First-principles data

aqueous H3PO4–H3O⁺ etching of the Si-O bond of Si(OH)2-O in the ring cluster Si(OH)2O(SiH2O) (model of strained SiO2), microsolvated by 3 additional H2O, c(preassociated etchant) = 1 mol/L, associative path | ωB97M-V/SMD//B3LYP-D4 (remark: this method missed its lab check) | gas-phase electronic part of the Gibbs energy barrier at 25 °C: -70.0 kJ/mol | continuum solvation part of the Gibbs energy barrier at 25 °C: 26.0 kJ/mol | zero-point part of the Gibbs energy barrier at 25 °C: 17.4 kJ/mol | thermal enthalpy part of the Gibbs energy barrier at 25 °C: -4.0 kJ/mol | entropic (-TΔS) part of the Gibbs energy barrier at 25 °C: 63.7 kJ/mol
Hf–O bond cleavage in Hf(OH)3-OHf(OH)3 (a cluster model of HfO2) by H3PO4 in aqueous solution, extra explicit waters: 2, etchant: 1 M, path: new group binds to the metal first | ωB97M-V/SMD//B3LYP-D4 (remark: this method missed its lab check; the metal has fewer neighbors than in many solids, so may react far more easily than its film; the metal may hold too few waters; ωB97M-V's barriers on metals are below measured ones; forms with a further bridge, which can be much lower, were left out) | gas-phase electronic part of the Gibbs energy barrier at 25 °C: 109.2 kJ/mol | continuum solvation part of the Gibbs energy barrier at 25 °C: -53.8 kJ/mol | zero-point part of the Gibbs energy barrier at 25 °C: -2.8 kJ/mol | thermal enthalpy part of the Gibbs energy barrier at 25 °C: -1.0 kJ/mol | entropic (-TΔS) part of the Gibbs energy barrier at 25 °C: 0.4 kJ/mol
aqueous cleavage of the Si-O bond of Si(OH)3-OAs(OH)2 (a cluster model of arsenic-doped oxide) by OH⁻ with N(CH3)4⁺, microsolvated by 3 additional H2O, c(preassociated etchant) = 1 mol/L, associative path | ωB97M-V/SMD//B3LYP-D4 (remark: this method missed its lab check) | gas-phase electronic part of the Gibbs energy barrier at 25 °C: 92.8 kJ/mol | continuum solvation part of the Gibbs energy barrier at 25 °C: -53.7 kJ/mol | zero-point part of the Gibbs energy barrier at 25 °C: -2.4 kJ/mol | thermal enthalpy part of the Gibbs energy barrier at 25 °C: -4.5 kJ/mol | entropic (-TΔS) part of the Gibbs energy barrier at 25 °C: 11.3 kJ/mol
In–O bond cleavage in InF2(H2O)-OIn(OH)2(H2O) (a cluster model of In2O3) by HCl in aqueous solution, 3 more waters included explicitly, 1 mol dm⁻³ etchant with its components already associated, metal first takes up the new ligand | ωB97M-V/SMD//B3LYP-D4 (remark: this method missed its lab check; the metal has fewer neighbors than in many solids, so may react far more easily than its film; the metal may hold too few waters; ωB97M-V's barriers on metals are below measured ones; forms with a further bridge, which can be much lower, were left out) | gas-phase electronic part of the Gibbs energy barrier at 25 °C: 43.0 kJ/mol | continuum solvation part of the Gibbs energy barrier at 25 °C: -3.7 kJ/mol | zero-point part of the Gibbs energy barrier at 25 °C: -2.7 kJ/mol | thermal enthalpy part of the Gibbs energy barrier at 25 °C: -2.8 kJ/mol | entropic (-TΔS) part of the Gibbs energy barrier at 25 °C: 5.2 kJ/mol
the aqueous cleavage of the Si-C bond of SiF3-CH2Cl (a cluster model of a low-k film, as made or after a plasma) by water, 3 further explicit waters, in pure water, associative path | ωB97M-V/SMD//B3LYP-D4 (remark: this method missed its lab check) | gas-phase electronic part of the Gibbs energy barrier at 25 °C: 145.1 kJ/mol | continuum solvation part of the Gibbs energy barrier at 25 °C: -52.1 kJ/mol | zero-point part of the Gibbs energy barrier at 25 °C: -3.9 kJ/mol | thermal enthalpy part of the Gibbs energy barrier at 25 °C: -1.1 kJ/mol | entropic (-TΔS) part of the Gibbs energy barrier at 25 °C: 46.8 kJ/mol
the aqueous cleavage of the Y-O bond of Y(OH)2(H2O)-OSi(OH)3 (a cluster model of a silicate of Y) by F⁻, 3 further explicit waters, etchant at 1 mol/L, a path on which the metal first binds the new group | ωB97M-V/SMD//B3LYP-D4 (remark: this method missed its lab check; the metal has fewer neighbors than in many solids, so may react far more easily than its film; the metal may hold too few waters; ωB97M-V's barriers on metals are below measured ones; forms with a further bridge, which can be much lower, were left out) | gas-phase electronic part of the Gibbs energy barrier at 25 °C: 72.9 kJ/mol | continuum solvation part of the Gibbs energy barrier at 25 °C: -40.3 kJ/mol | zero-point part of the Gibbs energy barrier at 25 °C: -2.1 kJ/mol | thermal enthalpy part of the Gibbs energy barrier at 25 °C: -2.4 kJ/mol | entropic (-TΔS) part of the Gibbs energy barrier at 25 °C: 5.5 kJ/mol
the aqueous oxidation of the Si-Si bond of Si(OH)3-SiH2F (a cluster model of silicon) by peracetic acid, 3 further explicit waters, etchant at 1 mol/L, multistep oxidation | ωB97M-V/SMD//B3LYP-D4 (remark: this method missed its lab check; a lower path may exist) | gas-phase electronic part of the Gibbs energy barrier at 25 °C: -8.0 kJ/mol | continuum solvation part of the Gibbs energy barrier at 25 °C: -3.2 kJ/mol | zero-point part of the Gibbs energy barrier at 25 °C: 10.8 kJ/mol | thermal enthalpy part of the Gibbs energy barrier at 25 °C: -4.8 kJ/mol | entropic (-TΔS) part of the Gibbs energy barrier at 25 °C: 64.1 kJ/mol
Si-Si cleavage reaction between F⁻(aq) and the Si(OH)3-Si(SiH3)3 cluster model of silicon, associative pathway, 3 additional explicit waters, etchant concentration 1 mol/L | ωB97M-V/SMD//B3LYP-D4 (remark: this method missed its lab check) | gas-phase electronic part of the Gibbs energy barrier at 25 °C: -133.2 kJ/mol | continuum solvation part of the Gibbs energy barrier at 25 °C: 90.1 kJ/mol | zero-point part of the Gibbs energy barrier at 25 °C: 18.9 kJ/mol | thermal enthalpy part of the Gibbs energy barrier at 25 °C: -6.6 kJ/mol | entropic (-TΔS) part of the Gibbs energy barrier at 25 °C: 71.6 kJ/mol
the aqueous cleavage of the Si-N bond of Si(OH)3-NH2 (a cluster model of silicon nitride) by HF, 6 further explicit waters, etchant at 1 mol/L, associative path | ωB97M-V/SMD//B3LYP-D4 (remark: this method missed its lab check; ωB97M-V's Si-N barriers are far below those from measured etch rates) | gas-phase electronic part of the Gibbs energy barrier at 25 °C: 36.2 kJ/mol | continuum solvation part of the Gibbs energy barrier at 25 °C: -12.1 kJ/mol | zero-point part of the Gibbs energy barrier at 25 °C: 2.2 kJ/mol | thermal enthalpy part of the Gibbs energy barrier at 25 °C: -2.6 kJ/mol | entropic (-TΔS) part of the Gibbs energy barrier at 25 °C: 5.8 kJ/mol
the aqueous cleavage of the Si-N bond of Si(NH2)3-NHSiH3 (a cluster model of silicon nitride) by water (helped by H3PO4), 3 further explicit waters, etchant at 1 mol/L, associative path | ωB97M-V/SMD//B3LYP-D4 (remark: this method missed its lab check; probably overstates the barrier, as another protonated group would leave first; a lower path may exist; ωB97M-V's Si-N barriers are far below those from measured etch rates) | gas-phase electronic part of the Gibbs energy barrier at 25 °C: 86.5 kJ/mol | continuum solvation part of the Gibbs energy barrier at 25 °C: -44.1 kJ/mol | zero-point part of the Gibbs energy barrier at 25 °C: -9.0 kJ/mol | thermal enthalpy part of the Gibbs energy barrier at 25 °C: -1.8 kJ/mol | entropic (-TΔS) part of the Gibbs energy barrier at 25 °C: 4.3 kJ/mol
Si–Ge scission in SiGe by F⁻(aq) with NH4⁺(aq) (cluster model: SiH3-GeH3), microsolvated by 3 additional H2O, c(preassociated etchant) = 1 mol/L, associative path | ωB97M-V/SMD//B3LYP-D4 (remark: this method missed its lab check; ωB97M-V's barriers for Ge and SiGe are far above those from measured etch rates) | gas-phase electronic part of the Gibbs energy barrier at 25 °C: 45.8 kJ/mol | continuum solvation part of the Gibbs energy barrier at 25 °C: -16.5 kJ/mol | zero-point part of the Gibbs energy barrier at 25 °C: -2.8 kJ/mol | thermal enthalpy part of the Gibbs energy barrier at 25 °C: 0.2 kJ/mol | entropic (-TΔS) part of the Gibbs energy barrier at 25 °C: 47.0 kJ/mol
the aqueous cleavage of the Sc-O bond of ScF2(H2O)-OSc(OH)2(H2O) (a cluster model of Sc2O3) by acid hydrolysis with H3O⁺, 3 further explicit waters, etchant at 1 mol/L, hydrolysis | ωB97M-V/SMD//B3LYP-D4 (remark: this method missed its lab check; the metal has fewer neighbors than in many solids, so may react far more easily than its film; the metal may hold too few waters; ωB97M-V's barriers on metals are below measured ones; forms with a further bridge, which can be much lower, were left out) | gas-phase electronic part of the Gibbs energy barrier at 25 °C: 29.4 kJ/mol | continuum solvation part of the Gibbs energy barrier at 25 °C: 22.9 kJ/mol | zero-point part of the Gibbs energy barrier at 25 °C: -2.7 kJ/mol | thermal enthalpy part of the Gibbs energy barrier at 25 °C: -2.0 kJ/mol | entropic (-TΔS) part of the Gibbs energy barrier at 25 °C: 2.9 kJ/mol
the aqueous oxidation of the Si-H bond of SiH2(NH2)-H (a cluster model of hydrogen-rich nitride or polysilazane) by HO2⁻, 3 further explicit waters, etchant at 1 mol/L, multistep oxidation | ωB97M-V/SMD//B3LYP-D4 (remark: this method missed its lab check; probably overstates the barrier, as another protonated group would leave first; probably too high, as this functional overestimates saddles with a long O-O bond) | gas-phase electronic part of the Gibbs energy barrier at 25 °C: 3.3 kJ/mol | continuum solvation part of the Gibbs energy barrier at 25 °C: 56.1 kJ/mol | zero-point part of the Gibbs energy barrier at 25 °C: 3.6 kJ/mol | thermal enthalpy part of the Gibbs energy barrier at 25 °C: -6.6 kJ/mol | entropic (-TΔS) part of the Gibbs energy barrier at 25 °C: 17.4 kJ/mol
HF/H3O⁺-mediated cleavage of the Hf–N bond in aqueous solution (oxidised hafnium nitride surface modelled as a HfF3-NHHf(OH)3 cluster), 3 more waters included explicitly, 1 mol dm⁻³ etchant with its components already associated, metal first takes up the new ligand | ωB97M-V/SMD//B3LYP-D4 (remark: this method missed its lab check; the metal has fewer neighbors than in many solids, so may react far more easily than its film; the metal may hold too few waters; ωB97M-V's barriers on metals are below measured ones; forms with a further bridge, which can be much lower, were left out) | gas-phase electronic part of the Gibbs energy barrier at 25 °C: -13.2 kJ/mol | continuum solvation part of the Gibbs energy barrier at 25 °C: 73.4 kJ/mol | zero-point part of the Gibbs energy barrier at 25 °C: -8.7 kJ/mol | thermal enthalpy part of the Gibbs energy barrier at 25 °C: 2.3 kJ/mol | entropic (-TΔS) part of the Gibbs energy barrier at 25 °C: -5.1 kJ/mol
B(NH2)2–NHB(NH2)2 cluster model of boron nitride with its B–N bond cleaved by acid hydrolysis with H3O⁺ in aqueous solution, associative pathway, 3 additional explicit waters, etchant concentration 1 mol/L | ωB97M-V/SMD//B3LYP-D4 (remark: this method missed its lab check; probably overstates the barrier, as another protonated group would leave first) | gas-phase electronic part of the Gibbs energy barrier at 25 °C: 66.5 kJ/mol | continuum solvation part of the Gibbs energy barrier at 25 °C: -8.7 kJ/mol | zero-point part of the Gibbs energy barrier at 25 °C: -6.4 kJ/mol | thermal enthalpy part of the Gibbs energy barrier at 25 °C: -0.2 kJ/mol | entropic (-TΔS) part of the Gibbs energy barrier at 25 °C: -0.9 kJ/mol
Si–Ge bond oxidation by aqueous H2O2/HCl in the SiH2(OH)-GeH3 cluster model of SiGe, 1 mol dm⁻³ preassociated etchant, 3 further water molecules treated explicitly, oxidation in more than one elementary step | ωB97M-V/SMD//B3LYP-D4 (remark: this method missed its lab check; ωB97M-V's barriers for Ge and SiGe are far above those from measured etch rates) | gas-phase electronic part of the Gibbs energy barrier at 25 °C: 0.4 kJ/mol | continuum solvation part of the Gibbs energy barrier at 25 °C: 34.5 kJ/mol | zero-point part of the Gibbs energy barrier at 25 °C: -0.3 kJ/mol | thermal enthalpy part of the Gibbs energy barrier at 25 °C: -0.6 kJ/mol | entropic (-TΔS) part of the Gibbs energy barrier at 25 °C: 51.7 kJ/mol
Mo-O bond cleavage in MoO2(OH)-OMoO2OH by (COOH)2(aq), with MoO2(OH)-OMoO2OH as a model cluster for MoO3, extra explicit waters: 3, etchant: 1 M, path: new group binds to the metal first | ωB97M-V/SMD//B3LYP-D4 (remark: this method missed its lab check; rough, as its top isn't a saddle; the metal has fewer neighbors than in many solids, so may react far more easily than its film; the metal may hold too few waters; ωB97M-V's barriers on metals are below measured ones; forms with a further bridge, which can be much lower, were left out) | gas-phase electronic part of the Gibbs energy barrier at 25 °C: -17.1 kJ/mol | continuum solvation part of the Gibbs energy barrier at 25 °C: 40.1 kJ/mol | zero-point part of the Gibbs energy barrier at 25 °C: 4.0 kJ/mol | thermal enthalpy part of the Gibbs energy barrier at 25 °C: -3.6 kJ/mol | entropic (-TΔS) part of the Gibbs energy barrier at 25 °C: 10.3 kJ/mol
Si-O bond cleavage in Si(OH)F2-OH by H2PO4⁻ in aqueous solution, associative pathway, 3 additional explicit waters, etchant concentration 1 mol/L | ωB97M-V/SMD//B3LYP-D4 (remark: this method missed its lab check) | gas-phase electronic part of the Gibbs energy barrier at 25 °C: 31.6 kJ/mol | continuum solvation part of the Gibbs energy barrier at 25 °C: -11.7 kJ/mol | zero-point part of the Gibbs energy barrier at 25 °C: 8.9 kJ/mol | thermal enthalpy part of the Gibbs energy barrier at 25 °C: -3.6 kJ/mol | entropic (-TΔS) part of the Gibbs energy barrier at 25 °C: 11.9 kJ/mol
Si–N bond cleavage in the silicon nitride cluster model SiH(OH)2-NHSiH3 by F⁻ with NH4⁺ in aqueous solution, microsolvated by 3 additional H2O, c(preassociated etchant) = 1 mol/L, associative path | ωB97M-V/SMD//B3LYP-D4 (remark: this method missed its lab check; ωB97M-V's Si-N barriers are far below those from measured etch rates) | gas-phase electronic part of the Gibbs energy barrier at 25 °C: -57.5 kJ/mol | continuum solvation part of the Gibbs energy barrier at 25 °C: 48.7 kJ/mol | zero-point part of the Gibbs energy barrier at 25 °C: 6.2 kJ/mol | thermal enthalpy part of the Gibbs energy barrier at 25 °C: -5.6 kJ/mol | entropic (-TΔS) part of the Gibbs energy barrier at 25 °C: 66.0 kJ/mol
the aqueous cleavage of the Ta-N bond of TaO(OH)2-NHTaO(OH)2 (a cluster model of the oxidised surface of a nitride of Ta) by water, 3 further explicit waters, in pure water, hydrolysis | ωB97M-V/SMD//B3LYP-D4 (remark: this method missed its lab check; the metal has fewer neighbors than in many solids, so may react far more easily than its film; the metal may hold too few waters; ωB97M-V's barriers on metals are below measured ones; forms with a further bridge, which can be much lower, were left out) | gas-phase electronic part of the Gibbs energy barrier at 25 °C: 35.1 kJ/mol | continuum solvation part of the Gibbs energy barrier at 25 °C: 17.3 kJ/mol | thermal enthalpy part of the Gibbs energy barrier at 25 °C: 1.4 kJ/mol | entropic (-TΔS) part of the Gibbs energy barrier at 25 °C: -4.6 kJ/mol
aqueous-phase scission of the gallium–arsenic bond in GaCl2(H2O)-AsH2 (a molecular model for GaAs) by the OH⁻ ion, explicit solvation by 3 extra waters, 1 molar etchant, hydrolytic mechanism | ωB97M-V/SMD//B3LYP-D4 (remark: this method missed its lab check; the metal has fewer neighbors than in many solids, so may react far more easily than its film; the metal may hold too few waters; ωB97M-V's barriers on metals are below measured ones) | gas-phase electronic part of the Gibbs energy barrier at 25 °C: 110.8 kJ/mol | continuum solvation part of the Gibbs energy barrier at 25 °C: -3.6 kJ/mol | zero-point part of the Gibbs energy barrier at 25 °C: -3.6 kJ/mol | thermal enthalpy part of the Gibbs energy barrier at 25 °C: -3.1 kJ/mol | entropic (-TΔS) part of the Gibbs energy barrier at 25 °C: 5.8 kJ/mol
aqueous Si-N bond scission in Si(SiH3)3-NHSiH3, a silicon-rich nitride cluster, by H3PO4, 3 extra explicit H2O, [etchant] = 1 M, direct route, no adduct | ωB97M-V/SMD//B3LYP-D4 (remark: this method missed its lab check; rough, as its top isn't a saddle; ωB97M-V's Si-N barriers are far below those from measured etch rates) | gas-phase electronic part of the Gibbs energy barrier at 25 °C: 51.0 kJ/mol | continuum solvation part of the Gibbs energy barrier at 25 °C: -69.1 kJ/mol | zero-point part of the Gibbs energy barrier at 25 °C: 15.1 kJ/mol | thermal enthalpy part of the Gibbs energy barrier at 25 °C: -1.5 kJ/mol | entropic (-TΔS) part of the Gibbs energy barrier at 25 °C: 61.1 kJ/mol
cleavage of the Sc–O bond by H2O2 (O–O bond retained) in water for the Sc(OH)F(H2O)-OSc(OH)2(H2O) cluster model of Sc2O3, extra explicit waters: 3, etchant: 1 M, path: new group binds to the metal first | ωB97M-V/SMD//B3LYP-D4 (remark: this method missed its lab check; the metal has fewer neighbors than in many solids, so may react far more easily than its film; the metal may hold too few waters; ωB97M-V's barriers on metals are below measured ones; forms with a further bridge, which can be much lower, were left out) | gas-phase electronic part of the Gibbs energy barrier at 25 °C: 26.2 kJ/mol | continuum solvation part of the Gibbs energy barrier at 25 °C: 22.0 kJ/mol | zero-point part of the Gibbs energy barrier at 25 °C: -5.1 kJ/mol | thermal enthalpy part of the Gibbs energy barrier at 25 °C: -3.8 kJ/mol | entropic (-TΔS) part of the Gibbs energy barrier at 25 °C: 7.2 kJ/mol
cleavage of the Si–O bond in Si(CH3)2(OH)-OSiH3, a molecular model of low-k organosilicate glass, by aqueous H3PO4 + H3O⁺, direct mechanism with no adduct intermediate, 3 additional explicit waters, preformed etchant complex at 1 mol/L | ωB97M-V/SMD//B3LYP-D4 (remark: this method missed its lab check) | gas-phase electronic part of the Gibbs energy barrier at 25 °C: -16.5 kJ/mol | continuum solvation part of the Gibbs energy barrier at 25 °C: 34.4 kJ/mol | zero-point part of the Gibbs energy barrier at 25 °C: 9.8 kJ/mol | thermal enthalpy part of the Gibbs energy barrier at 25 °C: -3.0 kJ/mol | entropic (-TΔS) part of the Gibbs energy barrier at 25 °C: 63.3 kJ/mol